First-principles data

Task: estimate the r2SCAN+rVV10 result for a shorted MIM structure with TiN(001) plates and a (001)-oriented P4mm PbZr0.5Ti0.5O3 insulator (16 cation planes thick, ending in (Zr,Ti)O2 below and PbO above, ordered alloy, rock-salt TiN strained to fit the film, abrupt single-domain model, polarized toward the top interface, at the interface that the polarization points toward) (remark: not checked against measurements; the electrode is strained by up to 5.5%).
Answer: interfacial Pb–Ti contact density (Pb in the film, Ti in the electrode) 6.3 per nm², length of the shortest contact between lead in the film and titanium in the electrode 2.96 Å and mean contact distance between the film's lead and the electrode's titanium atoms 2.96 Å